## a single Ru adatom on W(110) under 1.5% of biaxial compression
transition-state theory on RPBE with r²SCAN+rVV10's prefactor results
remark: not checked against measurements
Γ_hop per path in the easiest direction at 25 °C: 0.020 s⁻¹
Γ_hop per path in the easiest direction at 100 °C: 13 s⁻¹
Γ_hop per path in the easiest direction at 250 °C: 21000 s⁻¹
Γ_hop per path in the easiest direction at 400 °C: 1.2e+06 s⁻¹